At the r2SCAN with spin–orbit coupling level, hole transport in orthorhombic-I zirconia in Pbca shows a Seebeck coefficient S at T = 300 K and doping concentration 1e+18 cm⁻³ of 682 μV K⁻¹, a Seebeck coefficient S at T = 300 K and doping concentration 1e+19 cm⁻³ of 484 μV K⁻¹, a Seebeck coefficient S at T = 300 K and doping concentration 1e+20 cm⁻³ of 288 μV K⁻¹ and a Seebeck coefficient S at T = 300 K and doping concentration 1e+21 cm⁻³ of 101 μV K⁻¹.
According to DFT-HSE06, n-type conduction in erbium aluminum borate (ErAl3(BO3)4) in R32 has a Seebeck coefficient S at T = 300 K and doping concentration 1e+18 cm⁻³ of -667 μV K⁻¹, a Seebeck coefficient S at T = 300 K and doping concentration 1e+19 cm⁻³ of -469 μV K⁻¹, a Seebeck coefficient S at T = 300 K and doping concentration 1e+20 cm⁻³ of -275 μV K⁻¹ and a Seebeck coefficient S at T = 300 K and doping concentration 1e+21 cm⁻³ of -105 μV K⁻¹.
According to r2SCAN with spin–orbit coupling, hole transport in Zn2VN3 in Cmc2_1 has a Seebeck coefficient S at T = 300 K and doping concentration 1e+18 cm⁻³ of 586 μV K⁻¹, a Seebeck coefficient S at T = 300 K and doping concentration 1e+19 cm⁻³ of 389 μV K⁻¹, a Seebeck coefficient S at T = 300 K and doping concentration 1e+20 cm⁻³ of 202 μV K⁻¹ and a Seebeck coefficient S at T = 300 K and doping concentration 1e+21 cm⁻³ of 66 μV K⁻¹.
At the r2SCAN with spin–orbit coupling level, hole transport in inverse spinel zinc orthostannate in P4_122 shows a Seebeck coefficient S at T = 300 K and doping concentration 1e+18 cm⁻³ of 785 μV K⁻¹, a Seebeck coefficient S at T = 300 K and doping concentration 1e+19 cm⁻³ of 587 μV K⁻¹, a Seebeck coefficient S at T = 300 K and doping concentration 1e+20 cm⁻³ of 390 μV K⁻¹ and a Seebeck coefficient S at T = 300 K and doping concentration 1e+21 cm⁻³ of 198 μV K⁻¹.